Simulation summary

With DFT-r2SCAN, we obtain for Ba2MnP2O8 (#12) (-0.8% biaxial strain in the (001) plane) (remark: doubtful) a hole effective mass mh* harmonically averaged over directions of 1.976 m_0.
Calculations on Pb4SSe2Te (F222) with DFT-r2SCAN (remark: doubtful) yield a hole effective mass mh* harmonically averaged over directions of 0.122 m_0.
With DFT-r2SCAN, we obtain for MgIn2HfO6 (R-3) a hole effective mass mh* harmonically averaged over directions of 1.649 m_0.
Calculations on double perovskite Ba2YSbO6 (Fm-3m) (+2.25% shear strain between [110] and [001]) with DFT-HSE06 (remark: doubtful) yield a hole effective mass mh* harmonically averaged over directions of 1.326 m_0.
Calculations on C10H7F2N3O (P-1) (at 2 GPa) with PBEsol+D3 (remark: doubtful) yield a hole effective mass mh* harmonically averaged over directions of 1.983 m_0.
With DFT-HSE06, we obtain for IrN2 (P21/c) (-1.5% biaxial strain in the (100) plane) (remark: doubtful) a hole effective mass mh* harmonically averaged over directions of 0.400 m_0.
Calculations on Sr2BiSbO6 (#12) with LAK yield a hole effective mass mh* harmonically averaged over directions of 1.065 m_0.
With r2SCAN+rVV10, we obtain for YTaN2O (Pmc21) a hole effective mass mh* harmonically averaged over directions of 0.905 m_0.
With HSE06+D3(BJ), we obtain for C11H17NO3 (#1) (+0.75% uniaxial strain along [001]) (remark: doubtful) a hole effective mass mh* harmonically averaged over directions of 5.923 m_0.
Calculations on ordered AgBS0.5Se1.5 (#5) (C2 order with 33% unlike pairs) with DFT-PBEsol (remark: doubtful) yield a hole effective mass mh* harmonically averaged over directions of 0.693 m_0.
With DFT-r2SCAN, we obtain for LiVRhTl (#216) (on the lattice of LiTaRhTl) a hole effective mass mh* harmonically averaged over directions of 0.398 m_0, a shear modulus (VRH average) of 22.51 GPa, a VRH-averaged elastic modulus E of 63.01 GPa, an elastic tensor component C11 of 131.8 GPa and an elastic tensor component C12 of 91.38 GPa.
Calculations on Ga4SiC4 (#186) (+1.5% biaxial strain in the (0001) plane, other dimensions held) with GLLB-SC yield a hole effective mass mh* harmonically averaged over directions of 0.450 m_0.
Calculations on Sn2Pb2GeSTe4 (Imm2) (+1% biaxial strain in the (001) plane) with DFT-PBEsol yield a hole effective mass mh* harmonically averaged over directions of 0.097 m_0, an E_strain of 2.224 meV per atom and a mean biaxial stress (tension positive) of 1.264 GPa.
With DFT-HSE06, we obtain for ilmenite-type MgGeO3 (-1% uniaxial strain along [1-100]) (remark: doubtful) a hole effective mass mh* harmonically averaged over directions of 1.471 m_0.
Calculations on KMg4As3 (#166) with DFT-r2SCAN yield a hole effective mass mh* harmonically averaged over directions of 0.360 m_0.
With r2SCAN+D3(BJ), we obtain for C13H10N4O5 (#5) (at 0.5 GPa) (remark: doubtful) a hole effective mass mh* harmonically averaged over directions of 3.254 m_0.